formula & space group & functional & principal component of the electric field gradient at the sulfur site [×10²¹ V/m²] & EFG asymmetry (S) & magnitude of e²qQ/h at the S site [MHz] & highest-frequency S NQR line [MHz] \\
\hline
C15H15N3O3S & P-1 & r2SCAN+rVV10 & -2.63 & 0.29 & 4.41 & 2.23 \\